{"compound": "hydroxylated (101) face of α-cristobalite SiO₂ with 4.9 OH nm⁻² present as single silanols", "system": "band of the bend of CH bonded to two C and Hf (mixed with the C-C stretch of CH bonded to two C and Hf; the 3rd highest in wavenumber of 6 such; 4 modes per cell) at the reacting site before the step O-Hf(C5H5)2Cl* + H2O → O-Hf(C5H5)2(OH)* + HCl (earlier: HfCp2Cl2 binds at O-H and loses Cl as HCl), computational cell 1.6 nm² in area", "method": "r²SCAN+rVV10", "share of the assigned vibration in the band [%]": 80}
{"compound": "near-interface V_Si at SiO₂/4H-SiC(11̄00)", "system": "4H-SiC, 1.0 Å in from interface 1, bonding 3 C + 1 O", "method": "HISS", "remark": "one site in one model; the defect moves or rebonds away from this site; includes a wider rearrangement of the stack; its rebonding leaves an atom further out short of a bond; not converged with the cell's size; the same calculation in HSE06 missed its lab check", "effective Hubbard correlation energy U of the defect at charge -1 [eV]": 1.68, "effective Hubbard correlation energy U of the defect at charge -2 [eV]": -0.14}
{"compound": "bare β-Ga2O3(010)", "system": "etch step *Ga + *OH + HF(g) → *Ga-F + H2O(g) (HF turning OH into H2O; once the site has reacted with 1 HF), 1.37 nm² cell", "method": "transition-state theory on RPBE//r²SCAN+rVV10", "remark": "not checked against measurements; the products lie above the transition state; the surface is metastable, as it has a lower form", "log base 10 of the number of barrier crossings per second per open site from the gas at 250 °C and 1 Torr": 1.2, "log base 10 of the number of barrier crossings per second per open site from the gas at 600 °C and 1 Torr": 1.7}
{"compound": "alpha-Al2O3", "space_group": "R-3c", "system": "Ir on Al's site, charge +2, spin 1, about C1 symmetry, nucleus: O with 1 Ir at 1.87 Å and 3 Al at 1.92 to 2.12 Å, 1.87 Å from the atom with the most spin", "method": "HSE06 hybrid DFT", "p-orbital spin population in the atom's PAW sphere [electrons]": 0.200}
{"compound": "As₂Se₃ glass", "system": "one HF molecule, lowest-energy interstitial site of one cell, centre 2.96 Å from the nearest pristine host atom, shortest contact with the host H···Se 2.20 Å, static configuration", "method": "r²SCAN+rVV10", "remark": "a learned potential made the glass", "molecular Bader charge [e]": -0.10, "length of the intramolecular bond (r_intra) [Å]": 0.963, "greatest distance moved by any atom of the glass [Å]": 0.28, "deformation energy of the glass [eV]": 0.04}
{"compound": "gas-phase insertion Ru(CH3)Cp(CO)2 + SiF2 → Ru(SiF2CH3)Cp(CO)2", "method": "r²SCAN-D4 on a saddle from the learned potential OrbMol-v2", "remark": "not checked against measurements; DFT didn't confirm this saddle", "relative electronic energy of the singlet TS for step 2 of 2 (separated reactants taken as zero) [kJ mol⁻¹]": 7.3}
{"compound": "4H-silicon carbide", "system": "scandium–arsenic complex (Sc_Si–As_Si), 4H polytype, charge +1, spin 1/2, on the hexagonal site of Si and the quasi-cubic site of Si, about Cs symmetry, nucleus: C with 4 Si at 1.87 to 1.90 Å, 2.79 Å from the atom with the most spin, mean of 2 alike", "method": "DD-PBE0 on HSE06 geometries", "carbon-13 contact hyperfine coupling [MHz]": 14.5, "dipolar ¹³C hyperfine coupling constant T (A∥ = a_iso + 2T) [MHz]": 7.72, "N↑ − N↓ in the atom's Voronoi cell [electrons]": 0.069}
{"compound": "gas-phase ligand exchange WH2Cp2 + AlI3 → WHCp2I + AlHI2", "method": "ωB97X-D3(BJ)", "ΔS of reaction at 1 bar and 298 K [J/(mol K)]": 9.8, "zero-point energy correction to the reaction enthalpy [kJ mol⁻¹]": -0.9}
{"compound": "periclase (magnesium oxide)", "system": "vacancy–nitrogen complex (V_Mg–N_O), charge -1, spin 1, about C2v symmetry, nucleus: N with 5 Mg at 2.19 to 2.24 Å, part of the defect and with the most spin", "method": "PBEsol on HSE06 geometries", "a_iso(¹⁴N) [MHz]": 14.2, "¹⁴N anisotropic hyperfine constant b (A∥ = a + 2b) [MHz]": -17.0, "¹⁴N nuclear quadrupole coupling constant [MHz]": -6.30, "N↑ − N↓ in the atom's Voronoi cell [electrons]": 1.441}
{"compound": "amorphous phase of In-Ga-Zn-O with 4:1:1 cation stoichiometry", "system": "H atom (of a hydroxyl; nearest O at 1.019 and 1.58 Å; its O has Ga at 1.94 Å (which has 4 O), In at 2.20 Å (3 O), In at 2.32 Å (6 O)) at interstitial H (charge -1; as a hydroxyl; nearest metals Ga at 2.5 Å, Ga at 2.5 Å, In at 2.6 Å, In at 2.7 Å and In at 2.8 Å)", "method": "HSE06 on r²SCAN geometries", "remark": "such values missed their lab check, which had only other elements; a learned potential made the glass; the structure isn't a minimum in HSE06; metals trap two of the electrons, and in HSE06 such forms are almost never as stable as charge +1", "²H NMR quadrupolar coupling parameter C_Q [MHz]": 0.155, "quadrupolar asymmetry parameter ηQ": 0.06}
{"compound": "diamond cubic Si", "space_group": "Fd-3m", "system": "interstitial Co, charge 0, spin 1/2, about D3d symmetry, nucleus: Si with 4 Si at 2.36 Å, 5.9 Å from the atom with the most spin, mean of 12 alike", "method": "r²SCAN on HSE06 geometries", "remark": "not HSE06's ground state", "N↑ − N↓ in the atom's Voronoi cell [electrons]": -0.003}
{"compound": "Si3Ge (P-4m2) with Tl on 12.5% of the Ge sites (1.5×10²¹ cm⁻³)", "system": "ordered alloy, periodic array of neutral dopants, at the undoped r2SCAN lattice, no spin-orbit coupling", "method": "r2SCAN meta-GGA", "remark": "the same calculation in HSE06 missed its lab check; the mass is rough, as the band is strongly mixed", "m*_opt (holes) [m₀]": 0.377, "unscreened plasma energy ħω_p [eV]": 2.35}
{"compound": "monoclinic hafnia", "space_group": "P2₁/c, No. 14", "system": "hydrogen–sulfur complex (Hᵢ–S_O), charge 0, spin 1/2, on the O site with 3 Hf at a mean 2.08 Å, about C1 symmetry, nucleus: S with 1 H at 1.84 Å and 3 Hf at 2.39 to 2.57 Å, part of the defect, 1.84 Å from the atom with the most spin", "method": "PBEsol on HSE06 geometries", "remark": "this charge is never the stable one", "³³S quadrupolar coupling constant CQ [MHz]": -19.6, "N↑ − N↓ in the atom's Voronoi cell [electrons]": 0.288}
{"compound": "zinc-blende gallium arsenide", "space_group": "F4̄3m, No. 216", "system": "vacancy–zinc complex (V_Ga–Zn_Ga), net spin moment: 0 μB for charge -2, 1 μB for charge -3", "method": "DD-r²SCAN", "remark": "the same atoms are lower as another defect; the spin is unsure; a lower electronic state was found; the pair isn't bound at some charges; one vibration describes it poorly; such values missed their lab check", "SHR in charge state -2, from the geometry of charge state -3": 5.1, "energy of the effective phonon mode at charge -2, 1D configuration coordinate for the -2/-3 transition [meV]": 11, "SHR in charge state -3, from the geometry of charge state -2": 62, "energy of the effective phonon mode at charge -3, 1D configuration coordinate for the -2/-3 transition [meV]": 15}
{"compound": "amorphous In-Ga-O with In:Ga = 1:5", "system": "O atom (bonded to 1 In and 2 Ga; 3.75 Å from the defect) at an O vacancy (charge 0; the missing O was bonded to 1 In and 2 Ga; nearest metals Ga at 1.3 Å, Ga at 1.8 Å, In at 2.4 Å, Ga at 3.3 Å and Ga at 3.6 Å)", "method": "HSE06 on r²SCAN geometries", "remark": "such values missed their lab check; a learned potential made the glass", "¹⁷O C_Q [MHz]": 4.58}
{"compound": "rhombohedral perovskite LAO", "system": "substitutional silicon impurity at the lanthanum site", "method": "r2SCAN meta-GGA", "silicon Bader net charge at a total defect charge of +1 [e]": 3.25, "silicon Bader net charge at a total defect charge of -1 [e]": 1.70}
{"compound": "an O vacancy near the interface of amorphous ZrO2 on amorphous SiO2", "system": "4.7 Å into the amorphous ZrO2 from interface 2, at a site bonded to 2 Zr", "method": "HSE06 hybrid DFT", "remark": "one site in one model; the glass itself may hold the carrier; includes a wider rearrangement of the stack; not converged with the cell's size; an unsure charge correction; a lower structure may be missing; this method missed its lab check; includes rebonding", "ΔQ = (Σ mi ΔR_i²)^½ between charge states +2 and 0 [amu^½ Å]": 26.0}
{"compound": "GeSe₂ glass", "system": "one NH3 molecule, lowest-energy interstitial site of one cell, centre 1.65 Å from the nearest pristine host atom, shortest contact with the host N···Ge 2.00 Å", "method": "PBE0-D3(BJ) on r²SCAN+rVV10 geometries", "remark": "not checked against measurements; a learned potential made the glass; bonds of the glass change", "E(host + dissolved gas) − E(host) − E(free gas) [eV]": -0.72}
{"compound": "N2H4 adsorbed on Ru(0001) precovered with 2.0 CH2CHCHCH2 per nm²", "system": "1.02 nm² cell", "method": "rev-vdW-DF2", "total net Bader charge summed over the adsorbate atoms [e]": 0.12, "work-function difference between the surface with and without the adsorbate [eV]": -0.76, "ω_max of the adsorbate (harmonic) [1/cm]": 3323}
{"compound": "single Rh atom adsorbed on a two-monolayer pseudomorphic Rh film on Cu(111)", "method": "r²SCAN+rVV10", "remark": "probably depends on the cell's size; the slab's magnetism may be an artefact; the added element's arrangement is assumed", "shortest interatomic distance to Rh at the top of the lowest hopping barrier [Å]": 2.46, "transition-state height above the clean surface's topmost atom, for the lowest-barrier hop [Å]": 1.44, "Bader charge at the saddle point of the lowest-barrier hop [e]": -0.01, "adatom spin moment magnitude (Hirshfeld) at the lowest-barrier hopping saddle point [μ_B]": 0.46}
{"compound": "MFM capacitor at V = 0 (film: Pca21 Hf₀.₅Zr₀.₅O₂ (001), both electrodes: TaN (111) with Ta termination)", "system": "ordered-alloy film of 8 cation layers, rocksalt TaN strained to the film lattice, monodomain with sharp interfaces, P relative to cubic fluorite, 1/2 O added per outermost cation at the top interface, P directed toward the top electrode", "method": "PBEsol with a finer k-mesh on r²SCAN+rVV10 geometries", "remark": "not checked against measurements; an electrode reconstructed; an electrode reconstructed in the reference capacitor; includes any change in the interface's reconstruction", "ΔE vs. stoichiometric interface (ref. O₂, 0 K, no correction) [eV per O added]": -4.48}
{"compound": "ZrSi₂ (zirconium disilicide)", "space_group": "Cmcm, No. 63", "system": "fluorine at an interstitial site, at 1 bar F₂, assuming no compound formation", "method": "RPBE on rescaled r²SCAN geometries", "remark": "not checked against measurements", "log10 of the fluorine solubility (atoms per host atom) at 400 °C": -2.5, "log10 of the fluorine solubility (atoms per host atom) at 800 °C": -3.2}
{"compound": "O vacancy plus F close to the interface between amorphous SiO₂ and a MoS₂ monolayer", "system": "at a depth of 1.8 Å in amorphous SiO₂ from interface 1", "method": "r²SCAN+rVV10", "remark": "one site in one model; one charge is only metastable; includes a wider rearrangement of the stack; the same calculation in HSE06 missed its lab check", "thermodynamic charge transition level ε(0/-1) relative to the valence band maximum of monolayer MoS₂ [eV]": 2.20}
{"compound": "gaseous Zn(NMe2)2", "system": "name: bis(dimethylamido)zinc", "method": "binary-encounter-Bethe (BEB) theory on G0W0 levels//ωB97X-D3(BJ)", "remark": "not checked against measurements", "Maxwellian EII rate coefficient at kT_e = 2 eV [m³/s]": 8.8e-16, "Maxwellian EII rate coefficient at kT_e = 3 eV [m³/s]": 5.4e-15, "Maxwellian EII rate coefficient at kT_e = 5 eV [m³/s]": 2.9e-14, "Maxwellian EII rate coefficient at kT_e = 10 eV [m³/s]": 1.4e-13}
{"compound": "2H-WSe₂ (space group P63/mmc) doped with 2.0×10²¹ cm⁻³ titanium occupying 12.5% of the tungsten sites", "system": "bulk layered material, ordered neutral dopants, lattice constants fixed at pristine r2SCAN+rVV10 values, SOC neglected", "method": "r²SCAN on r²SCAN+rVV10 geometries", "remark": "not checked against measurements; its carriers are neither clearly free nor bound; the valence band edge is ill-defined", "ΔE on doping of the lowest split VBM level [eV]": -0.640, "lowest-sublevel spectral weight of the split valence band edge Ev [%]": 15, "energy of the second-lowest VBM-derived level in the doped crystal relative to the undoped VBM [eV]": 0.371, "Bloch spectral weight of the second level of the split VBM in order of increasing energy [%]": 83}
{"compound": "amorphous phase of In-Ga-Zn-O with 2:3:1 cation stoichiometry", "system": "Ga atom (bonded to 4 O; 3.42 Å from the defect) at an O vacancy (charge 0; the missing O was bonded to 2 Ga and 1 Zn; nearest metals Ga at 1.6 Å, Ga at 1.7 Å, Zn at 2.7 Å, Ga at 3.4 Å and Zn at 3.5 Å)", "method": "LAK on r²SCAN geometries", "remark": "such values missed their lab check; a learned potential made the glass", "NQCC C_Q for Ga-71 [MHz]": 10.1}
{"compound": "Pd₂Si (palladium silicide)", "space_group": "P6̄2m, No. 189", "system": "vacancy-assisted bismuth migration, on the Pd sublattice, in a pair with one Pd vacancy", "method": "RPBE on r²SCAN geometries", "remark": "the same calculation in r2SCAN missed its lab check", "Ea for diffusion at constant cv [eV]": 0.73}
{"compound": "CuAl₂ (copper dialuminide)", "space_group": "I4/mcm, No. 140", "system": "freestanding 0.8 nm thick membrane with (100) surface orientation, made, 8 atomic layers, Al termination on both faces, as-cut d12 = 1.09 Å to the subsurface Al layer, ordered O overlayer on the top face, coverage 3.5 atoms nm⁻²", "method": "r2SCAN meta-GGA", "remark": "partly reconstructed from the ideal cut", "density of states at the Fermi energy per conductor atom [states/(eV atom)]": 0.251}
{"compound": "hydrogen-passivated germanium (110) surface outside the reaction site", "system": "reaction GeH3Cl(g) → GeH3* + Cl* (dissociative adsorption) at two bonded surface atoms (bare Ge and bare Ge), slab model with a 1.36 nm² lateral cell", "method": "transition-state theory on r²SCAN+rVV10", "remark": "this method missed its lab check on barriers", "decadic logarithm of the rate per available site in 1/s, from the gas phase over the barrier, at 1 Torr and 300 °C": 1.7, "decadic logarithm of the rate per available site in 1/s, from the gas phase over the barrier, at 1 Torr and 400 °C": 1.7, "decadic logarithm of the rate per available site in 1/s, from the gas phase over the barrier, at 1 Torr and 500 °C": 1.7, "common logarithm of the rate constant in s⁻¹ for the adsorbed reactant to cross the barrier at 300 °C": 8.8, "common logarithm of the rate constant in s⁻¹ for the adsorbed reactant to cross the barrier at 400 °C": 9.3, "common logarithm of the rate constant in s⁻¹ for the adsorbed reactant to cross the barrier at 500 °C": 9.6}
{"compound": "TiSi₂O₆ glass", "system": "one Cl2 molecule", "method": "transition-state theory on r²SCAN+rVV10", "remark": "not checked against measurements; a learned potential made the glass; for the intact gas, which may also react with the glass; uncertain by an order of magnitude or more; a real film may be far more permeable; in some cells counted from a lower form of the glass, or a lower path may be missing", "log10 of the permeability coefficient in mol/(m·s·Pa) at infinite dilution and 200 °C, median over 5 simulation cells": -35.8, "log10 of the permeability coefficient in mol/(m·s·Pa) at infinite dilution and 400 °C, median over 5 simulation cells": -30.0, "log10 of the permeability coefficient in mol/(m·s·Pa) at infinite dilution and 900 °C, median over 5 simulation cells": -24.0}
{"compound": "clean Ir(100) surface after uptake of 3.4 I atoms/nm²", "system": "removal of one surface atom as Ir(g), periodic surface cell, 1.18 nm² in area", "method": "rev-vdW-DF2//r²SCAN+rVV10", "remark": "not checked against measurements; an upper bound", "minimum removal energy over the sites sampled, any ligands coming from the surface [eV]": 8.11}
{"compound": "w-aluminum nitride", "system": "yttrium–scandium complex (Y_Al–Sc_Al), charge -1, spin 1/2, about C1 symmetry, nucleus: Al with 4 N at 1.86 to 1.93 Å, 3.04 Å from the atom with the most spin", "method": "DD-PBE0 on HSE06 geometries", "e²qQ/h of ²⁷Al [MHz]": -4.03, "N↑ − N↓ in the atom's Voronoi cell [electrons]": 0.112}